DFT results

When H2O on the (111) surface of iridium precovered with 9.7 oxygen atoms per nm² (A = 1.03 nm²) is calculated with rev-vdW-DF2 (remark: the layer rearranges into a higher form than its reference, and a lower one may exist; the search may have missed a lower arrangement of the layer), the shortest O-Ir distance (adsorbate O, surface Ir) is 2.27 Å and the O–H bond length in the adsorbate is 0.98 Å.